Calculated properties

Calculations on an O atom (bonded to 2 Ga and 1 Zn; 2.83 Å from the defect) at an O vacancy holding two H (charge +2; as one H on metal and a hydroxyl; the missing O was bonded to 1 In, 1 Ga and 1 Zn; nearest metals Ga at 1.8 Å, In at 2.4 Å, Zn at 2.5 Å, Zn at 3.0 Å and Ga at 3.6 Å) in amorphous InGaZnO4 with r2SCAN meta-GGA (remark: such values missed their lab check; a learned potential made the glass) yield a NQCC C_Q for ¹⁷O of 4.81 MHz and an EFG tensor asymmetry of 0.57.